Simulation summary

## amorphous Co71B22Ta7
r²SCAN results
remark: a learned potential made the glass
material density: 9.369 g/cm3
CN_avg: 12.2
bond length (mean): 2.428 Å
formation energy: -0.00539 eV atom⁻¹

## amorphous Se-As-S-Te (25 at.% As, 24 at.% S and 7 at.% Te, balance Se)
r²SCAN+rVV10 results
remark: a learned potential made the glass
material density: 3.998 g/cm3
E: 13.6 GPa
CN_avg: 2.28
bond length (mean): 2.375 Å
formation energy: 0.0103 eV atom⁻¹

## amorphous ZrHfON (33.7 at.% Zr, 3.3 at.% Hf, 40.9 at.% O and 22 at.% N)
r²SCAN+rVV10 results
remark: a learned potential made the glass
material density: 5.946 g/cm3
E: 149 GPa
average cation CN: 6.13
bond length (mean): 2.154 Å
formation energy: -2.92 eV atom⁻¹

## amorphous Zr63Al37 oxide
r²SCAN+rVV10 results
remark: a learned potential made the glass
material density: 4.760 g/cm3
E: 129 GPa
average cation CN: 5.76
bond length (mean): 2.033 Å
formation energy: -3.51 eV atom⁻¹

## amorphous Te-Ge-As-Sb (18 at.% Ge, 16 at.% As and 5 at.% Sb, balance Te)
r²SCAN+rVV10 results
remark: a learned potential made the glass
material density: 5.414 g/cm3
E: 20.0 GPa
CN_avg: 2.65
bond length (mean): 2.682 Å
formation energy: 0.0732 eV atom⁻¹

## amorphous In18Ge5Te54Se23
r²SCAN+rVV10 results
remark: a learned potential made the glass
material density: 5.577 g/cm3
E: 21.6 GPa
CN_avg: 2.92
bond length (mean): 2.753 Å
formation energy: -0.174 eV atom⁻¹

## amorphous hafnium aluminum silicon oxide (Al/(Hf+Al+Si) = 0.33, Si/(Hf+Al+Si) = 0.12)
r²SCAN+rVV10 results
remark: a learned potential made the glass
material density: 6.790 g/cm3
E: 133 GPa
average cation CN: 5.41
bond length (mean): 1.976 Å
formation energy: -3.45 eV atom⁻¹

## amorphous titanium silicon niobium oxide (Si/(Ti+Si+Nb) = 0.33, Nb/(Ti+Si+Nb) = 0.3)
r²SCAN+rVV10 results
remark: a learned potential made the glass
material density: 3.462 g/cm3
E: 80.2 GPa
average cation CN: 4.84
bond length (mean): 1.830 Å
formation energy: -3.01 eV atom⁻¹

## amorphous Fe-Zr-B-Y (19 at.% Zr, 14 at.% B and 8 at.% Y, balance Fe)
r²SCAN results
remark: a learned potential made the glass
material density: 6.729 g/cm3
CN_avg: 11.7
bond length (mean): 2.713 Å
formation energy: 0.0155 eV atom⁻¹

## amorphous hafnium aluminum lanthanum oxide (Al/(Hf+Al+La) = 0.33, La/(Hf+Al+La) = 0.28)
r²SCAN+rVV10 results
remark: a learned potential made the glass
material density: 6.697 g/cm3
E: 109 GPa
average cation CN: 5.81
bond length (mean): 2.152 Å
formation energy: -3.59 eV atom⁻¹

## amorphous Si81Al19 oxide
r²SCAN+rVV10 results
remark: a learned potential made the glass
material density: 2.299 g/cm3
E: 73.9 GPa
average cation CN: 4.00
bond length (mean): 1.640 Å
formation energy: -2.99 eV atom⁻¹

## amorphous Se-As-Ge-S (24 at.% As, 5 at.% Ge and 5 at.% S, balance Se)
r²SCAN+rVV10 results
remark: a learned potential made the glass
material density: 4.232 g/cm3
E: 14.1 GPa
CN_avg: 2.34
bond length (mean): 2.393 Å
formation energy: -0.0386 eV atom⁻¹

## amorphous indium silicon tin oxide (Si/(In+Si+Sn) = 0.26, Sn/(In+Si+Sn) = 0.23)
r²SCAN+rVV10 results
remark: a learned potential made the glass
material density: 5.634 g/cm3
E: 100 GPa
average cation CN: 5.25
bond length (mean): 2.031 Å
formation energy: -2.09 eV atom⁻¹

## amorphous Sb32Ge10Se58
r²SCAN+rVV10 results
remark: a learned potential made the glass
material density: 4.995 g/cm3
E: 19.3 GPa
CN_avg: 2.62
bond length (mean): 2.586 Å
formation energy: -0.177 eV atom⁻¹

## amorphous Fe-B-Y (18 at.% B and 17 at.% Y, balance Fe)
r²SCAN results
remark: a learned potential made the glass
material density: 6.377 g/cm3
CN_avg: 11.5
bond length (mean): 2.643 Å
formation energy: 0.0416 eV atom⁻¹

## amorphous Co-B-Fe-P (28 at.% B, 11 at.% Fe and 6 at.% P, balance Co)
r²SCAN results
remark: a learned potential made the glass
material density: 7.698 g/cm3
CN_avg: 11.7
bond length (mean): 2.355 Å
formation energy: -0.0726 eV atom⁻¹